{"formula": "C (carbon)", "sg": "No. 227", "case": "point defect Li_i, neutral charge state, 1 unpaired electron, defect concentration 1 × 10²⁰ cm⁻³", "xc": "r2SCAN + T-matrix and Boltzmann transport", "remark": "this method missed its lab check; leaves out scattering by the defect's spin or reorientation", "mean phonon-defect scattering rate τ⁻¹ at 4 THz from the force-constant perturbation V_K alone [ns⁻¹]": 0.12, "mean phonon-defect scattering rate τ⁻¹ at 6 THz from the force-constant perturbation V_K alone [ns⁻¹]": 0.66, "mean phonon-defect scattering rate τ⁻¹ at 8 THz from the force-constant perturbation V_K alone [ns⁻¹]": 2.3, "mean phonon-defect scattering rate τ⁻¹ at 12 THz from the force-constant perturbation V_K alone [ns⁻¹]": 16, "mean phonon-defect scattering rate τ⁻¹ at 16 THz from the force-constant perturbation V_K alone [ns⁻¹]": 66, "mean phonon-defect scattering rate τ⁻¹ at 24 THz from the force-constant perturbation V_K alone [ns⁻¹]": 89}